DFT results

Within DFT-r2SCAN, monoclinic Sr<sub>2</sub>PtSn (P2<sub>1</sub>/m) is found to have a reflectance (450 nm) of 34 %, a reflectance (550 nm) of 39 %, a reflectance (633 nm) of 48 % and a reflectance (650 nm) of 49 %. Within DFT-r2SCAN, Hf1 K2 O6 Os1 (#225) is found to have a computed band gap with spin-orbit coupling of 0.00 eV. monoclinic V<sub>2</sub>Mn<sub>4</sub>Ga<sub>3</sub>C<sub>3</sub> (C2/c) was studied in DFT-r2SCAN, where its magnetic moment equals 0.00 μB/atom. hexagonal Mg<sub>3</sub>CuGa<sub>3</sub>Ge<sub>2</sub> (P-62m) was studied in DFT-r2SCAN, where its volume equals 17.4 Å³/atom. tetragonal Hf<sub>4</sub>FeP (P4/mcc) was studied in DFT-r2SCAN, where its nearest neighbours (Fe–Fe) equals 2.64 Å, its nearest neighbours (P–P) equals 2.64 Å and its nearest neighbours (Hf–Fe) equals 2.72 Å. Within DFT-r2SCAN, cubic CuSc<sub>2</sub>Se<sub>4</sub> (Fd-3m) is found to have an interband ε2 (3 eV) of 9.6 and an interband ε2 (5 eV) of 9.5. orthorhombic ThAu (Cmcm) was studied in DFT-r2SCAN, where its density equals 13.5 g/cm³. rhombohedral Fe<sub>2</sub>Ni<sub>3</sub> (R-3m) was studied in DFT-r2SCAN, where its formation energy equals -0.01 eV/atom. Within DFT-r2SCAN, monoclinic Sc<sub>2</sub>MgAg<sub>6</sub> (C2/m) is found to have a mean Bader charge (Sc) of 1.57 e, a mean Bader charge (Mg) of 1.56 e and a mean Bader charge (Ag) of -0.78 e. hexagonal YPdCu<sub>4</sub> (P-6m2) was studied in DFT-r2SCAN, where its volume equals 15.2 Å³/atom. trigonal Ca<sub>6</sub>N<sub>3</sub>Br<sub>2</sub>F (P-3m1) was studied in DFT-HSE06, where its computed band gap equals 3.30 eV. Within r²SCAN+rVV10, monoclinic C<sub>13</sub>H<sub>8</sub>ClCuN<sub>5</sub>O (P2<sub>1</sub>/m) is found to have an electrons per atom (filled shells, N 2p) of 3.6, a band centre from the valence band top (filled shells, N 2p) of -4.43 eV, an electrons per atom (filled shells, H 1s) of 0.7, a band centre from the valence band top (filled shells, H 1s) of -6.08 eV, an electrons per atom (filled shells, Cl 3p) of 5.6 and a band centre from the valence band top (filled shells, Cl 3p) of -2.21 eV. Within r²SCAN+SOC, RbHgSbSe3 (P21/c) is found to have a valence spin splitting of 0.00 meV, a valence spin splitting coefficient α of 0.00 eV Å, a conduction spin splitting of 0.00 meV and a conduction spin splitting coefficient α of 0.00 eV Å. Within DFT-r2SCAN, orthorhombic Cs<sub>2</sub>HgPb (Cmcm) is found to have a field gradient Vzz (Cs) of -2.73 ×10²¹ V/m², a field gradient's asymmetry (Cs) of 0.30, a quadrupole coupling size (Cs) of 0.227 MHz, a highest NQR line (Cs) of 0.048 MHz, a field gradient Vzz (Pb) of -26.1 ×10²¹ V/m² and a field gradient's asymmetry (Pb) of 0.35. MgHgO2 (C2/c) was studied in DFT-r2SCAN, where its elastic constant (C11) equals 292 GPa, its elastic constant (C12) equals 59.7 GPa, its elastic constant (C13) equals 78.0 GPa, its elastic constant (C22) equals 176 GPa, its elastic constant (C23) equals 37.3 GPa and its elastic constant (C33) equals 161 GPa. SrCoO3 (R-3m) was studied in r²SCAN+U, where its field gradient Vzz (Sr) equals -1.57 ×10²¹ V/m², its field gradient's asymmetry (Sr) equals 0.00, its quadrupole coupling size (Sr) equals 11.6 MHz, its highest NQR line (Sr) equals 1.93 MHz, its field gradient Vzz (Co) equals -17.0 ×10²¹ V/m² and its field gradient's asymmetry (Co) equals 0.00. Within r²SCAN+rVV10, triclinic C<sub>13</sub>H<sub>19</sub>NO<sub>3</sub> (P-1) is found to have a formation energy of -0.29 eV/atom. Within DFT-r2SCAN, tetragonal Nb<sub>6</sub>VNi (I4/mmm) is found to have a mean Bader charge (Nb) of 0.14 e, a mean Bader charge (V) of 0.18 e and a mean Bader charge (Ni) of -1.03 e. tetragonal La<sub>2</sub>MgO<sub>2</sub>Se<sub>2</sub> (P-4m2) was studied in DFT-HSE06, where its computed least direct gap equals 3.65 eV and its computed band gap with spin-orbit coupling equals 3.56 eV. Within DFT-r2SCAN, hexagonal Gd<sub>3</sub>Co<sub>11</sub>B<sub>4</sub> (P6/mmm) is found to have a plasma frequency of 2.40 eV, a rms Fermi velocity of 2.15 ×10⁵ m/s, a resistivity times mean free path of 23.6 ×10⁻¹⁶ Ω m², a lowest plasma frequency of 2.06 eV, a highest plasma frequency of 2.97 eV and a resistivity times mean free path along best axis of 23.2 ×10⁻¹⁶ Ω m². tetragonal Sc<sub>2</sub>CrGaC (P4/mmm) was studied in DFT-r2SCAN, where its absorption of a small sphere in water (400 to 700 nm) equals 12 μm²/μm³ and its absorption of a small sphere in water (700 to 1350 nm) equals 6.7 μm²/μm³. Within DFT-r2SCAN, TiNb3Mn4 (P4/mmm) is found to have an interband ε2 (0.5 eV) of 14, an interband ε2 (0.75 eV) of 13, an interband ε2 (1 eV) of 16, an interband ε2 (1.25 eV) of 22, an interband ε2 (1.5 eV) of 31 and an interband ε2 (2 eV) of 45. Within DFT-HSE06, trigonal KCeCr<sub>2</sub>O<sub>8</sub> (P-3m1) is found to have a computed least direct gap of 1.93 eV. rhombohedral Zr<sub>3</sub>Ru<sub>4</sub>In (R-3m) was studied in DFT-r2SCAN, where its unscreened plasma energy of free electrons equals 3.98 eV, its least unscreened plasma energy over polarisations equals 3.89 eV, its lowest plasmon equals 13.39 eV, its sunlight absorbed by an opaque piece equals 47 %, its daylight through a 10 nm film equals 18 % and its width of hyperbolic range equals 0.00 eV.